When a free-standing 2D crystal of orthorhombic TaMoSe4 (space group #51) (3 monolayers) is calculated with r2SCAN+rVV10+SOC, the electron work function is 5.64 eV.

We ran HSEsol on the (11-20) surface of Ca2Zn2SiGe (space group P-6m2) (6.3 Å film) and found that its electron work function is 4.19 eV.

We ran DFT (LDA) on a (010) film of Ce2Ru2Al (about 10 Å thick, with La for the outermost Ce) and found that its electron work function is 2.63 eV.

When a (001)-oriented film of MoPt2 (t ≈ 12 Å, outermost Pt atoms replaced with Ni) is calculated with DFT-PBEsol, the electron work function is 5.16 eV.

When the (10-10) surface of hexagonal RhNiP (space group #189) (10.2 Å thick film) is calculated with optB88-vdW, the electron work function is 5.04 eV.

When the (11-20) surface of hexagonal ordered Ti2CGe0.5Sn0.5 (space group #187) (4.7 Å thick film) is calculated with vdW-DF, the electron work function is 3.17 eV.

When the (110) surface of tetragonal SrAu2Ge2 (space group #129) (4.4 Å thick film) is calculated with DFT-HSE06, the electron work function is 3.26 eV.

When the (001) surface of NbVB (space group I4/mmm) (6.5 Å film) is calculated with DFT-r2SCAN, the electron work function is 3.51 eV.

We ran DFT-HSE06 on the (001) surface of cubic Ca8PN4 (space group #216) (5.2 Å thick film) (remark: doubtful) and found that its electron work function is 2.24 eV.

When the (100) surface of orthorhombic HfZrSn (space group #62) (11.7 Å thick film) is calculated with GAM, the electron work function is 3.54 eV.

We ran DFT-HSE06 on the (110) surface of tetragonal Nb5IrRh4 (space group #123) (6.0 Å thick film) and found that its electron work function is 4.37 eV.

When the (001) surface of tetragonal NbAu4 (space group #139) (10.2 Å thick film) is calculated with rev-vdW-DF2, the electron work function is 5.38 eV.